Simulation summary

Sr6SSe3Te2 (space group C2/m)
functional: DFT-PBEsol
theoretical smallest direct gap: 1.851 eV

CrFeIr2 (space group P2/m)
functional: optB88-vdW
remark: doubtful: it includes the strain energy of another functional's geometry
formation energy: -0.16 eV per atom

Sc3RuGa2Zn3 (space group P-62m)
functional: DFT-r2SCAN
elastic constant C33: 126.5 GPa
elastic constant C44: 53.60 GPa
Poisson's ratio (Hill average): 0.340
longitudinal speed of sound in a polycrystal: 4.830 km/s
transverse speed of sound in a polycrystal: 2.380 km/s
elastic Debye temperature: 307.8 K

Co8Ag (space group I4/mmm), on the lattice of Ir8Ag
functional: DFT-PBEsol
density of states within about 0.2 eV of the Fermi level: 1.422 states/eV per atom
spin polarisation near the Fermi level: -77.66 %
largest spin moment on one atom: 1.942 μB